Task: estimate the DFT-r2SCAN result for a Ga atom (bonded to 4 O; 3.82 Å from the defect) at an O vacancy (charge +2; the missing O was bonded to 3 In; nearest metals In at 1.8 Å, In at 2.1 Å, In at 2.5 Å, In at 3.3 Å and Ga at 3.3 Å) in amorphous In-Ga-O with In:Ga = 2:1 (remark: not checked against measurements; a learned potential made the glass; includes a lasting rearrangement of the glass; without the cell's charged background, about 0.2 eV higher per unit of positive charge; with the core hole its sign may differ).
Answer: initial-state gallium 1s core-electron binding energy minus its mean value in the film without defects 0.66 eV and defect-induced initial-state shift in the Ga 1s binding energy of the same atom 0.31 eV

Task: estimate the DFT-r2SCAN result for the vacancy-C pair (V_S–C_S) in molybdenite (molybdenum disulphide) [P6₃/mmc] (2H polytype, at the measured lattice, charge -1, Cs but nearly C3v symmetry, local vibrational mode: the highest of 3).
Answer: Δω_harm (¹²C→¹³C at defect C) -26.9 cm^-1

Q: What does RPBE-D3//r²SCAN+rVV10 give for SiH₂Cl₂ on fluorinated MgO(111) carrying 13.1 bridge-bonded F per nm² (undissociated, 1.09 molecules/nm²) (remark: not checked against measurements)?
A: The binding energy to the surface (negative if bound) is -0.34 eV.

Q: What does PBEsol (partly with r²SCAN force constants) + T-matrix and Boltzmann transport give for interstitial Si in alpha-Ga2O3 [R-3c] (charge +4, no free-carrier scattering, 1e20 defects/cm³) (remark: the same calculation in r2SCAN missed its lab check on dopants that give free carriers; the defect's scattering is probably a little low)?
A: The in-plane (⊥ c) lattice thermal conductivity at 300 K is 10.8 W m⁻¹ K⁻¹ and the lattice contribution to the thermal conductivity in the c direction at 300 K is 11.5 W m⁻¹ K⁻¹.

Task: estimate the r²SCAN on HSE06 geometries result for Pt incorporated on the Zr sublattice (Pt_Zr) in baddeleyite (zirconium dioxide) (charge -3, spin 1/2, about C1 symmetry, nucleus: O with 2 Zr at 1.98 to 2.09 Å and 1 Pt at 2.02 Å, 2.02 Å from the atom with the most spin) (remark: this charge is never the stable one; in a test radical the isotropic part was over 25% off the all-electron value).
Answer: ¹⁷O hyperfine coupling (Axx + Ayy + Azz)/3 -22.3 MHz and anisotropic ¹⁷O hyperfine coupling constant b (A∥ = a + 2b) -2.85 MHz

Q: What does DFT-r2SCAN give for an O atom (bonded to 2 Ga and 1 Zn; 4.00 Å from the defect) at interstitial H (charge -1; as a hydroxyl; nearest metals Zn at 2.3 Å, Zn at 2.4 Å, Ga at 2.6 Å, Zn at 2.9 Å and Ga at 2.9 Å) in amorphous Ga-Zn oxide (Ga:Zn = 1:1) (remark: not checked against measurements; a learned potential made the glass; metals trap two of the electrons; includes a lasting rearrangement of the glass; without the cell's charged background, about 0.2 eV higher per unit of positive charge; with the core hole its sign may differ)?
A: The initial-state oxygen 1s core-electron binding energy minus its mean value in the film without defects is -0.28 eV and the defect-induced initial-state shift in the O 1s binding energy of the same atom is 0.05 eV.

Task: estimate the HSE06 on r²SCAN+rVV10 geometries result for non-polar orthorhombic (Pbcn) Hf0.5Zr0.5O2 with Mg on 3.12% of the cation sites and W on 3.12% of the cation sites (stress-free, one quasi-random Hf15Zr15MgWO64 cell) (remark: not checked against measurements).
Answer: ΔE_HOMO relative to the polar Pca2_1 phase, aligned at the anions -0.35 eV and anion-aligned conduction band edge, with the polar Pca21 phase's conduction band edge as zero 0.23 eV

Task: estimate the r²SCAN + T-matrix and Boltzmann transport result for H incorporated on the P sublattice (H_P) in zinc blende boron phosphide (1×10²⁰ defects per cm³ in the -1 charge state, 1 unpaired spin each, H displaced from the lattice site, without phonon-carrier scattering) (remark: this method missed its lab check on dopants that give free carriers; leaves out scattering by the defect's spin or reorientation).
Answer: lattice thermal conductivity suppression (1 − κL/κL,0) at 300 K 66 % and additional thermal resistivity at 300 K 4.1 m K/kW

Task: estimate the rev-vdW-DF2//r²SCAN+rVV10 result for the etch step (*N)2(*NH)Si(CH3) + HCl(g) → (*N)2(*NH)SiCl + CH4(g) (HCl replacing CH3) on β-Si₃N₄(0001) surface with 6.0 NH₂ groups and 6.0 NH groups per nm² (cell area 1.50 nm²) (remark: r2SCAN+rVV10 missed its lab check on barriers; a higher saddle may lie on the way; a proton is already shared or passed in the adsorbed state; the saddle may be that of another motion).
Answer: energy barrier from the adsorbed reactants to the transition state 1.90 eV and overall reaction barrier, taken as the greatest climb from any state to a later one on the energy profile including desorption 1.90 eV

Q: What does r²SCAN on HSE06 geometries give for Os incorporated on the Ti sublattice (Os_Ti) in rutile titania (charge 0, spin 1, about D2h symmetry, nucleus: O with 3 Ti at 1.90 to 1.99 Å, 5.39 Å from the atom with the most spin, mean of 4 alike)?
A: The local spin population from Voronoi analysis is 0.003 electrons.

Task: estimate the binary-encounter-Bethe (BEB) theory on Hartree-Fock orbitals with an ωB97M-V threshold result for gaseous Y(NHMe)3 (name: tris(methylamido)yttrium) (remark: not checked against measurements).
Answer: electron collisional ionisation rate coefficient in a Maxwellian plasma with kT_e = 2 eV 9.2e-16 m³/s, electron collisional ionisation rate coefficient in a Maxwellian plasma with kT_e = 3 eV 5.8e-15 m³/s, electron collisional ionisation rate coefficient in a Maxwellian plasma with kT_e = 5 eV 3.2e-14 m³/s and electron collisional ionisation rate coefficient in a Maxwellian plasma with kT_e = 10 eV 1.5e-13 m³/s

Task: estimate the r²SCAN+rVV10 result for the etch step (*Si)GeI3 + H2O(g) → *SiH + GeI3(OH)(g) (H2O breaking the last Ge-Si back bond) on (111) surface of silicon with every outermost atom terminated by a single hydrogen atom (cell area 1.15 nm²).
Answer: new Si-H bond length in the product 1.50 Å

Task: estimate the DFT-r2SCAN result for an O atom (of a hydroxyl; neighbours Ga at 1.91 Å (which has 4 O), In at 2.25 Å (5 O), Zn at 2.45 Å (5 O); H at 0.982 Å; 0.98 Å from the defect) at interstitial H (charge +1; as a hydroxyl; nearest metals Ga at 2.5 Å, In at 2.7 Å, In at 2.9 Å, Zn at 3.1 Å and Ga at 3.1 Å) in amorphous multicomponent oxide with In, Ga and Zn cations in a mole ratio of 2:3:1 (remark: such values missed their lab check; a learned potential made the glass).
Answer: NQCC C_Q for ¹⁷O -5.34 MHz and EFG tensor asymmetry 0.79

Q: What does ωB97M-V/SMD//B3LYP-D4 give for the aq. reaction producing SiH₃(NH₂) + SiF₂(NH₂)(OOH) from SiF₂(NH₂)(NHSiH₃) + H₂O₂ (un-ionized molecules at 1 M in pure water, without explicit solvation) (remark: checked against only a few measurements)?
A: The free-energy change ΔG from reactants to products at 25 °C is -2.5 kJ/mol and the electronic energy change of the reaction is 1.9 kJ/mol.

Q: What does r²SCAN on r²SCAN+rVV10 geometries give for a C atom (in C2H5Al; bonded to 2 H and Al) of the adsorbed product of the step O-AlMe2* + O → O-AlMe(CH2)* + OH (earlier: AlMe3 monomer binds at O-H and loses Me as CH4) on hydroxylated (0001) surface of α-Al₂O₃ with a bridging OH density of 15.3 nm⁻² (adsorbate coverage of 0.73 per nm²) (remark: the product may have lower forms)?
A: The net Bader charge of the carbon atom in the ground state is -0.71 e and the site-resolved C spin moment in the electronic ground state is 0.43 μ_B.

Task: estimate the DFT-PBEsol result for La/F co-substituted polar orthorhombic ZrO₂, La at 6.25% of the cation sublattice and F at 3.12% of the anion sublattice (unstressed, disorder represented by a single Zr₃₀La₂O₆₂F₂ quasirandom cell) (remark: not checked against measurements).
Answer: calculated bandgap (counting any defect levels) 3.86 eV

Task: estimate the DFT (LDA) result for Sc/Cl co-substituted polar orthorhombic Hf₀.₅Zr₀.₅O₂, Sc at 6.25% of the cation sublattice and Cl at 3.12% of the anion sublattice (unstressed, one Hf₁₅Zr₁₅Sc₂O₆₂Cl₂ special quasi-random structure, single-domain, long axis labelled 1, positive 3 along the polarization relative to the fluorite parent phase) (remark: not checked against measurements).
Answer: d33 -3.6 pm/V, d31 -1.2 pm/V, d32 -2.4 pm/V, d15 -2.3 pm/V, d24 7.7 pm/V and effective piezoelectric coefficient d33,f of a clamped film along c -4.85 pm/V

Q: What does DFT-r2SCAN give for the Mn-B pair (Mn_Ga–B_Ga) in wurtzite gallium(III) nitride (charge 0, C1 symmetry, local vibrational mode: the 7th highest of 9, in a phonon gap)?
A: The fractional contribution of a nearby nitrogen atom to the kinetic energy of the mode (greater of 2 such contributions) is 0.17, the KE(defect B)/KE(mode) is 0.14, the modal KE fraction (nearby N, lower value of 2) is 0.13, the mode kinetic energy fraction on N at 1.67 Å from the defect's B is 0.11, the mode kinetic energy fraction on N at 1.66 Å from the defect's B is 0.08 and the mode kinetic energy fraction on N at 1.68 Å from the defect's B is 0.07.

Task: estimate the ωB97M-V//r²SCAN+rVV10 with a CCSD(T) cluster correction result for the reaction O-Si(nPr)Cl2* + H2O → O-Si(nPr)Cl(OH)* + HCl (co-reactant's ligand exchange; following O-H* + Si(nPr)Cl3 → O-Si(nPr)Cl2* + HCl; the grafted Si is bonded to one O of the surface) on α-cristobalite SiO2(101) with 4.9 single silanols per nm² (1.63 nm² cell) (remark: r2SCAN+rVV10 missed its lab check on barriers).
Answer: kinetic barrier, largest minimum-to-TS energy rise 0.72 eV, ETS − E(separated reactants) 0.19 eV and backward barrier, largest climb from a minimum to a saddle 0.86 eV

Q: What does r²SCAN molecular dynamics give for one impact of a neutral 25 eV Ar atom on (111) face of copper, initially clean, with 9.1 Cl per nm² added (θi = 0°, aimed at a spot 0.1 Å from the highest-lying Cu atom, trajectory line 1.83 Å from Cl lying 1.6 Å above the top and 1.97 Å from Cl lying 1.6 Å above the top, T = 0 K, depth counted down from the host's highest atom, negative above it) (remark: one trajectory, not a mean)?
A: The potential energy change ΔV at 529.1 fs along the trajectory is 4.13 eV.

Task: estimate the DD-PBE0 on HSE06 geometries result for the vacancy-Be pair (V_N–Be_Al) in wurtzite aluminum nitride [P6₃mc] (charge -1, spin 1/2, about Cs symmetry, nucleus: N with 4 Al at 1.88 to 1.91 Å, 1.91 Å from the atom with the most spin, mean of 2 alike).
Answer: a_iso(¹⁴N) 15.2 MHz, dipolar hyperfine coupling T of ¹⁴N (A∥ = A_iso + 2T) 1.21 MHz, e²Qq/h (¹⁴N) 0.12 MHz and local spin population from Voronoi analysis 0.028 electrons

Task: estimate the DFT-PBEsol result for Cr migration by the interstitial mechanism in CaF2 [Fm-3m] (path: the lowest for long-range travel, charge +1) (remark: depends on the cell's size; not checked against measurements).
Answer: migration barrier Em 1.42 eV and activation volume for migration (positive when the barrier increases with pressure) 12.9 Å³

Q: What does r²SCAN+rVV10 with HSE06 band edges give for Rh on Al's site in AlSb [F-43m] (in the growth that favours it most, with chemical potentials relative to the elements of -1.83 eV for Rh and -0.48 eV for Al) (remark: not checked against measurements)?
A: The formation energy E_f of the defect with charge +2 for a Fermi level at the top of the valence band is 2.68 eV, the formation energy E_f of the defect with charge +1 for a Fermi level at the top of the valence band is 2.79 eV, the formation energy E_f of the defect with charge 0 for a Fermi level at the top of the valence band is 3.35 eV, the formation energy E_f of the defect with charge -1 for a Fermi level at the top of the valence band is 4.29 eV, the formation energy E_f of the defect with charge -2 for a Fermi level at the top of the valence band is 5.69 eV and the formation energy E_f of the defect with charge -3 for a Fermi level at the top of the valence band is 7.89 eV.

Task: estimate the RPBE//r²SCAN+rVV10 result for the reaction O(surface) + 2 HCl(g) → 2 Cl(surface) + H2O(g) on initially bare Cu2O(111), after replacing 0.8 O per nm² by 2 Cl each (1.24 nm² cell) (remark: not checked against measurements; a rebuilt layer, which a real surface needn't reach; its electronic state is in doubt).
Answer: avg. reaction energy, zero to current coverage -2.87 eV